DFT results

crystal & symmetry & system & theory & result \\
\hline
CdSn2I6 & C2/m & - & rVV10 & orientationally averaged effective hole mass (harmonic average) 0.677 m0; G_VRH 7.65 GPa; E_VRH 20.05 GPa; polycrystalline Poisson's ratio ν (Hill average) 0.310 \\
RhPt8Al2 & C2/m & (001) surface, 5.9 Å film & WC & computed band gap 0.00 eV \\
Sn4PtS3Se7 & Cm & sheet, 1 layer & rVV10 & cleaving energy 0.40 J/m2 \\
CaAu3Zn3 & - & film with its surfaces parallel to the (0001) planes, ~10 Å thick, indexed on the ordered crystal's axes & DFT-LDA & work function 3.66 eV \\
GaAl5As6 & P2 & neutral As vacancy (next to 3 Al and 1 Ga), 24-atom cell & r2SCAN meta-GGA & average outward displacement of the defect's nearest neighbors -0.157 Å; largest displacement of a host atom 0.534 Å \\
V6PtIn & Pm-3 & - & mBEEF & electronic DOS in a window of about ±0.4 eV centered on the Fermi energy 1.151 states/eV per atom \\
Sr2Au4Zn3Ga & C222 & - & DFT (PBEsol) & electronic DOS in a window of about ±0.4 eV centered on the Fermi energy 0.423 states/eV per atom \\
Sc3SnN2 & P6_3/mmc & C on the N site, 1/12 substitution & HSE06 hybrid DFT & substitution energy E_sub 2.32 eV \\